formula, case, method, remark, result
vacuum-separated Hf0.5Zr0.5O2 (001) slab containing 2 cation planes and constructed from the non-centrosymmetric orthorhombic structure (space group Pca2_1), "polar axis: c, ordering: alternate Hf and Zr planes, cell area: 26 Å², adsorbed per face: 2 H2O/cell, positive-to-negative face transfer: 1 H⁺/cell", r2SCAN+rVV10, not checked against measurements, "interplanar spacing of cation planes 1 and 2, indexed from the surface the polarization points toward 2.513 Å"
freestanding (001)-oriented monoclinic ZrO2 (P21/c) thin film with a thickness of 12 cation layers, zero adsorbate coverage, r2SCAN+rVV10, not checked against measurements, "cation sublattice layer spacing L1–L2 (L1 at the surface, both faces averaged) 2.655 Å; cation sublattice layer spacing L2–L3 (L1 at the surface, both faces averaged) 2.643 Å; cation sublattice layer spacing L3–L4 (L1 at the surface, both faces averaged) 2.630 Å; cation sublattice layer spacing L4–L5 (L1 at the surface, both faces averaged) 2.625 Å; cation sublattice layer spacing L5–L6 (L1 at the surface, both faces averaged) 2.621 Å; cation sublattice layer spacing L6–L7 (L1 at the surface, both faces averaged) 2.618 Å"
12-cation-layer free-standing (110) slab of NaCl-type GaN (Fm-3m), zero adsorbate coverage, r2SCAN+rVV10, not checked against measurements; it may have no barrier to the lower form; only metastable, "cation sublattice layer spacing L1–L2 (L1 at the surface, both faces averaged) 1.449 Å; cation sublattice layer spacing L2–L3 (L1 at the surface, both faces averaged) 1.836 Å; cation sublattice layer spacing L3–L4 (L1 at the surface, both faces averaged) 1.340 Å; cation sublattice layer spacing L4–L5 (L1 at the surface, both faces averaged) 1.576 Å; cation sublattice layer spacing L5–L6 (L1 at the surface, both faces averaged) 1.437 Å; cation sublattice layer spacing L6–L7 (L1 at the surface, both faces averaged) 1.531 Å"
unsupported (110) nanosheet comprising 2 cationic layers of t-HfO2 (P42/nmc), "H2O adsorbed on both surfaces at 2 per 26 Å² each, indexed to lattice parameters 3.6, 3.6 and 5.2 Å", r2SCAN+rVV10, not checked against measurements, "cation sublattice layer spacing L1–L2 (L1 at the surface, both faces averaged) 2.542 Å"
freestanding ZnO thin film with (11-20) orientation and 10 cation layers derived from the wurtzite structure (P63mc), H2O coverage of 3 per 29 Å² on each side, r2SCAN+rVV10, not checked against measurements, "cation sublattice layer spacing L1–L2 (L1 at the surface, both faces averaged) 1.645 Å; cation sublattice layer spacing L2–L3 (L1 at the surface, both faces averaged) 1.609 Å; cation sublattice layer spacing L3–L4 (L1 at the surface, both faces averaged) 1.621 Å; cation sublattice layer spacing L4–L5 (L1 at the surface, both faces averaged) 1.613 Å; cation sublattice layer spacing L5–L6 (L1 at the surface, both faces averaged) 1.617 Å"
a free-standing (100) film of 6 cation layers cut from brookite (Pbca) TiO2, "indexed on a 9.2 × 5.4 × 5.1 Å cell, with 1 × (3 O replaced by 2 N) on each face per 28 Å² cell", r2SCAN+rVV10, not checked against measurements, "cation sublattice layer spacing L1–L2 (L1 at the surface, both faces averaged) 1.827 Å; cation sublattice layer spacing L2–L3 (L1 at the surface, both faces averaged) 2.275 Å; cation sublattice layer spacing L3–L4 (L1 at the surface, both faces averaged) 2.388 Å"
"freestanding (0001)-oriented α-Ga2O3 (corundum structure, R-3c) film 5 cation layers thick", "pristine surface, indexed using lattice parameters 5.0, 5.0 and 13.4 Å", r2SCAN+rVV10, not checked against measurements, "cation sublattice layer spacing L1–L2 (L1 at the surface, both faces averaged) 1.772 Å; cation sublattice layer spacing L2–L3 (L1 at the surface, both faces averaged) 2.324 Å"
"theta-Al2O3 (001) slab model (space group C2/m, 6 cation layers, no substrate)", "Miller indices referred to a 11.8 × 2.9 × 5.6 Å cell, 2×1 surface cell, 2 HCl adsorbed per 34 Å² cell on each surface", r2SCAN+rVV10, not checked against measurements, "cation sublattice layer spacing L1–L2 (L1 at the surface, both faces averaged) 2.603 Å; cation sublattice layer spacing L2–L3 (L1 at the surface, both faces averaged) 2.839 Å; cation sublattice layer spacing L3–L4 (L1 at the surface, both faces averaged) 2.607 Å"
a free-standing (0001) film of 5 cation layers cut from layered hexagonal (P63/mmc) AlN, "indexed on a 3.3 × 3.3 × 4.1 Å cell, bare", r2SCAN+rVV10, not checked against measurements, "cation sublattice layer spacing L1–L2 (L1 at the surface, both faces averaged) 2.002 Å; cation sublattice layer spacing L2–L3 (L1 at the surface, both faces averaged) 2.071 Å"